Simulation summary

| formula | symmetry | method | result |
|---|---|---|---|
| CsInReO4Br3 | P1 | HSE06 | calculated lowest direct bandgap 4.56 eV; calculated Eg^SOC 4.44 eV; crystal density 3.70 g/cm³; energy relative to the most stable decomposition products -7 meV/atom |
| Pt5Si3 | Pbam | r²SCAN, from the Fermi surface | average plasma frequency ωp 3.68 eV |
| Gd2Si2O7 | P2_1/c | derived from displacements and Berry phases for the dielectric response (r²SCAN) | mean polar phonon frequency 139 1/cm |
| Sr2As | R-3m | optB86b-vdW | net spin moment 0.00 Bohr magnetons per atom |
| GaPON2 | C2/m | HSE06 | E_form -0.90 eV atom⁻¹ |
| LuW2C3 | P6_3/mmc | r²SCAN with the coupling to phonons | linear specific heat coefficient at the r2SCAN level 8.92 mJ/(mol K²) |
| Ag2ZnIn7 | I4/mmm | r2SCAN | ⟨ε2^inter⟩ (λ = 800–2500 nm) 86.7; mean absorption cross section per unit volume of a small sphere in water at wavelengths from 700 to 1350 nm 1.7 μm² per μm³; mean absorption cross section per unit volume of a small sphere in water at wavelengths from 400 to 700 nm 6.7 μm² per μm³ |
| TaCu3 | P4/mmm | r2SCAN | average volume per atom 13.1 Å³ per atom |